Simulation summary

When gaseous Co(MeCp)(chd) (name: (1,3-cyclohexadiene)(methylcyclopentadienyl)cobalt) is calculated with B2GP-PLYP-D3(BJ)//ωB97X-D3(BJ) (remark: not checked against measurements; the double hybrid and the other functionals disagree; spin-contaminated), the VIE is 7.95 eV, the adiabatic ionization potential is 6.92 eV, the adiabatic electron affinity is -1.08 eV and the vertical detachment energy (VDE) of the anion is -0.39 eV.
We ran r2SCAN on HSE06 geometries on Ge on Si's site next to interstitial Cu in alpha-quartz SiO2 in P3221 (charge +2, spin 1/2, about C1 symmetry, nucleus: Cu with 4 O at 1.88 to 2.24 Å, part of the defect and with the most spin) and found that its spin-up minus spin-down electron count in the atom's Voronoi cell is 0.698 electrons.
When C on O's site next to interstitial Cu in monoclinic HfO2 in P21/c (charge -1, on the O site with 4 Hf at 2.14 to 2.25 Å) is calculated with r²SCAN (remark: such values missed their lab check), the initial-state O 1s ΔBE referenced to the defect-free host (1 atom, distance to defect center 2.4 Å, algebraic minimum over 2 nonequivalent sites at that distance) is -0.22 eV, the initial-state O 1s core-level binding energy shift relative to the pristine crystal for an atom 2.4 Å from the defect center (higher value of 2 inequivalent site types at that distance) is 0.32 eV, the initial-state O 1s ΔBE referenced to the defect-free host (1 atom, distance to defect center 2.6 Å, algebraic minimum over 2 nonequivalent sites at that distance) is -0.48 eV, the initial-state O 1s core-level binding energy shift relative to the pristine crystal for an atom 2.6 Å from the defect center (higher value of 2 inequivalent site types at that distance) is -0.21 eV, the initial-state O 1s BE shift vs. pristine bulk (one atom, 2.8 Å from defect center) is 0.57 eV and the initial-state O 1s BE shift vs. pristine bulk (one atom, 2.9 Å from defect center) is -0.13 eV.
When the N<sub>O</sub> defect in monoclinic O<sub>2</sub>Zr in P2<sub>1</sub>/c (O site with 3 Zr ligands, mean bond length 2.09 Å, net spin moment 0 μB when the charge is +5 and 1 μB when it is +4) is calculated with DD-r2SCAN (remark: it has rearranged away from the named sites), the ε(+5/+4) − E<sub>v</sub> is 1.03 eV and the E<sub>c</sub> − ε(+5/+4) is 4.98 eV.
When (10-10) cleavage through a layer of substitutional Ca on Al sites in aluminum nitride AlN in P6<sub>3</sub>mc (B4 structure, planar density of calcium atoms 1.62/nm², equivalent to 1 in 4 primitive cells of the plane, zero net cell charge, atomic layers 1.79 Å apart at the cleavage plane, each half ending in Al and N) is calculated with r²SCAN, the rigid-body separation energy E<sub>sep</sub> at a crack opening of 0.25 Å is 0.531 J m-2, the rigid-body separation energy E<sub>sep</sub> at a crack opening of 0.45 Å is 1.302 J m-2, the rigid-body separation energy E<sub>sep</sub> at a crack opening of 0.65 Å is 2.094 J m-2, the rigid-body separation energy E<sub>sep</sub> at a crack opening of 0.9 Å is 2.967 J m-2, the rigid-body separation energy E<sub>sep</sub> at a crack opening of 1.4 Å is 4.171 J m-2 and the rigid-body separation energy E<sub>sep</sub> at a crack opening of 2.2 Å is 5.010 J m-2.
We ran HSE06 on r2SCAN geometries on Hf interstitial at the perfect screw (0°) dislocation in Si in Fd-3m (Burgers vector 1/2⟨110⟩, line along ⟨110⟩, core structure: glide set, reconstructed with a double period, one defect per 15.4 Å of line) (remark: the same calculation in r2SCAN missed its lab check) and found that its binding energy to the dislocation (positive = attractive) at a Fermi level 0.22 eV above the VBM is 1.52 eV and its binding energy to the dislocation (positive = attractive) at a Fermi level 0.95 eV above the VBM is 2.07 eV.
When the S<sub>Si</sub> defect in zinc blende Si<sub>0.5</sub>Ge<sub>0.5</sub> (an ordered alloy, charge +1, spin 1/2, about Td symmetry, nucleus: Ge with 4 Si at 2.40 Å, 6.69 Å from the atom with the most spin, mean of 12 alike) is calculated with HSE06, the spin-up minus spin-down electron count in the atom's Voronoi cell is 0.001 electrons and the s-projected spin magnetization within the atom's PAW sphere is 0.001 electrons.
We ran HSE06 at r2SCAN's lattice on the O<sub>i</sub>–Hf<sub>La</sub> pair in hexagonal La<sub>2</sub>O<sub>3</sub> in P-3m1 (charge -1, C3 but nearly C3v symmetry, local vibrational mode: the 3rd highest of 4, mostly of atoms other than the defect's O, 2-fold degenerate) (remark: its lab check passed, but had no case like this; the structure may be metastable in r2SCAN; may lie within the host's longitudinal optical band) and found that its ν<sub>harm</sub> is 562 cm⁻¹.
We ran HSE06 ΔSCF on r2SCAN geometries on the Cu<sub>i</sub>–C<sub>O</sub> pair in corundum (Al<sub>2</sub>O<sub>3</sub>) (charge -1, atom: C with 4 Al at 1.86 to 1.95 Å and 1 Cu at 1.89 Å, part of the defect) (remark: such values missed their lab check) and found that its C 1s core-level shift with respect to C_Al in the +1 charge state is -13.14 eV.
When the etch step (*N)2SiF2 + HF(g) + HF(g) → (*N)SiF3 + *NH + HF(g) (HF breaking the Si-N back bond, with a second HF as the proton's relay; once the site has reacted with 1 HF) on Si<sub>3</sub>N<sub>4</sub> (amorphous, surface NH<sub>2</sub>: 4.3 nm⁻², surface NH: 4.3 nm⁻²) (at the Si atom initially bonded to two F (1.59, 1.61 Å) and two N (1.73, 1.75 Å), 1.73 Å bond cleaved, 1.16 nm² surface cell) is calculated with HSE06-D3(BJ)//r2SCAN+rVV10 with a ωB97M-V cluster correction (remark: not checked against measurements; a better way to the gas may need less; its edge-sharing tetrahedra may be unusually reactive; one patch of a glass that a learned potential made; one site of one small amorphous model; the surface is metastable, as it has a lower form), the desorption energy of the gas-phase product is 0.73 eV.
We ran PBEsol on r2SCAN+rVV10 geometries on a freestanding (101)-oriented tetragonal Hf<sub>0.5</sub>Zr<sub>0.5</sub>O<sub>2</sub> (P42/nmc) thin film with a thickness of 5 cation layers (indexing cell: 3.6 × 3.6 × 5.2 Å, cation order: alternating Hf/Zr planes, H<sub>2</sub>O coverage: 3 per 45 Å² cell on each face) (remark: the same calculation in r2SCAN+rVV10 missed its lab check; the bare film is only metastable; it may have no barrier to the lower form; only metastable) and found that its ΔE per adsorbed H<sub>2</sub>O with respect to the clean film (negative when adsorption is favored) is -1.204 eV.
We ran ωB97X-D3(BJ) on the transition state of the gas-phase oxidative addition Rh(CH2CHCH2)(CO)2 + CH4 → RhH(CH2CHCH2)(CH3)(CO)2 (singlet path) and found that its distance between the C and H atoms of the bond being broken is 1.58 Å, its MBO of the breaking C–H bond is 0.33, its distance between the Rh and C atoms of the bond being made is 2.21 Å, its Mayer bond order of the forming Rh-C bond is 0.65, its distance between the Rh and H atoms of the bond being made is 1.58 Å and its Mayer bond order of the forming Rh-H bond is 0.63.
We ran r2SCAN+rVV10 on the reaction Si-O + HCl → Si-Cl + H-O of one molecule with one Si-O bond in amorphous phase of Hf<sub>2</sub>Si<sub>2</sub>O<sub>5</sub>N<sub>2</sub> (at one 1.7 Å bond picked as typical, with the attacked Si bonded to 3 O and 1 N, and the leaving O to 2 Si and 1 Hf at angles of 121° and 127° to the bond, in the product) (remark: a learned potential made the glass; other bonds change too; the molecule splits at another bond first) and found that its Si–O distance (attacked atom to leaving atom) is 3.31 Å, its distance of the molecule's chlorine atom from the attacked silicon atom is 2.16 Å, its distance between the Cl of the molecule and the transferred H is 2.79 Å and its distance between the leaving O and the transferred H is 0.99 Å.
We ran LAK on r2SCAN geometries on a Ga atom (bonded to 4 O; 3.05 Å from the defect) at interstitial H (charge -1; as H on metal; nearest metals Zn at 1.6 Å, Zn at 1.6 Å, Ga at 3.0 Å, Zn at 3.5 Å and Zn at 3.6 Å) in amorphous Ga-Zn oxide (Ga:Zn = 1:2) (remark: such values missed their lab check; a learned potential made the glass; usually not the lowest form at this charge; includes a lasting rearrangement of the glass) and found that its ⁷¹Ga quadrupolar coupling constant C_Q is -11.6 MHz.
We ran r2SCAN with semicore states on a Zn atom (bonded to 4 O at 1.91 to 2.20 Å) in amorphous In-Ga-Zn oxide (In:Ga:Zn = 1:4:1) (defect-free, quenched sample 4) (remark: such values missed their lab check; a learned potential made the glass) and found that its ⁶⁷Zn C_Q is 33.2 MHz.
When the reaction in water with H<sub>2</sub>O<sub>2</sub> and W(O)<sub>2</sub>(OH)(NHW(O)<sub>2</sub>(OH)) as reactants and W(O)<sub>2</sub>(OH)(NH<sub>2</sub>) and W(O)<sub>2</sub>(OH)(OOH) as products (in pure water, 1 M undissociated molecules, continuum solvation only) is calculated with ωB97M-V/C-PCM//B3LYP-D4 (remark: checked against only a few measurements), the G(products) − G(reactants) at 25 °C is -34.5 kJ mol⁻¹.